formula  symmetry  case  method  remark  effective phonon energy (charge +1, along the +1/0 configuration coordinate) [meV]  relaxation energy (charge 0, from the geometry of charge +1) [eV]  Huang Rhys factor (charge 0, from the geometry of charge +1)  effective phonon energy (charge 0, along the +1/0 configuration coordinate) [meV]  emission width at 0 K (electron capture at charge +1) [eV]
α-aluminum oxide  R-3c, rhombohedral  (H_i + Zn_Al) complex, total spin moment of 1 μB in the +1 charge state and 0 μB in the 0 charge state  r²SCAN  such values missed their lab check  34  0.76  13  40  0.58